Within r2SCAN fit to orders, mean field, rhombohedral ordered MnSe0.5S0.5 in R3m (transition: Néel) is found to have a T_N^MF (total-energy mapping) of 361 K.

orthorhombic MnCrSe2Br in Pnma was studied in r2SCAN+rVV10, where its E_f equals -0.95 eV/atom.

KHgF3 in Pnma was studied in DFT-r2SCAN, where its E_f equals -2.17 eV/atom.

BiIn2GaS6 in P21/m was studied in r2SCAN+rVV10, where its E_f equals -0.72 eV/atom.

Within DFT-PBE, NaBeAs in P63/mmc is found to have a magnetic moment of 0.00 μB/atom.

KNi2Te2 in I4/mmm was studied in r2SCAN+rVV10, where its K equals 41 GPa, its modulus of elasticity in shear equals 23 GPa and its tensile modulus equals 58 GPa.

Within r2SCAN+rVV10, monoclinic MnO(SeO3) in C2/m is found to have a mass density of 5.03 g/cc and a cohesive energy (E_coh) of 4.24 eV/atom. Experiment gives MnO(SeO3) (α, NiSO4 type, Cmcm) a density of 4.175 g/cm³ (X-ray density).

Within DFT-HSE06, monoclinic Pb2PdI6 in P21/c is found to have a calculated E_gap of 1.68 eV.